Computed values

V-doped Σ9 (114)[1-10] symmetric tilt grain boundary in bcc Mo (one segregated atom for every 0.84 nm² of boundary) was studied in RPBE (remark: only its sign in r2SCAN was checked against measurements), where its free-surface minus interface segregation energy per solute atom (Rice-Wang, negative = embrittling), with the solute at its as-cleaved surface site equals 0.28 eV. Within DFT (r2SCAN), interfacial Pb in the Cu(111)/Si3N4(0001) coincidence interface (beta polymorph of Si3N4) (one solute atom per 0.50 nm², with Si3N4 strained -0.3% and -0.3% to fit a 9:1 surface-cell match at 0° rotation) (remark: this method missed its lab check; an idealized interface, with no sites tried inside the Si3N4; the conductor would break within itself first; the fracture surfaces are metastable; includes a transfer of charge that parted faces wouldn't have) is found to have a Rice-Wang embrittlement energy per solute atom, signed negative for embrittlers and positive for cohesion enhancers, solute ending up on the Si3N4 fracture surface of -1.67 eV and a change in work of separation per unit area, solute on the Si3N4 fracture surface of -0.54 J/m^2.